Simulation summary

Task: estimate the DFT (r2SCAN) result for an O atom (bonded to 1 In, 1 Ga and 1 Zn; 2.74 Å from the defect) at an O vacancy (charge 0; the missing O was bonded to 2 In and 1 Zn; nearest metals In at 1.8 Å, In at 1.8 Å, Zn at 2.9 Å, Zn at 3.4 Å and Ga at 3.6 Å) in glassy InGaZnO$_{4}$ (remark: not checked against measurements; a learned potential made the glass; with the core hole its sign may differ).
Answer: O 1s BE shift (initial state only) vs. mean O BE of the defect-free film -0.72 eV and O 1s BE shift (initial state only, same atom, defective minus pristine) 0.23 eV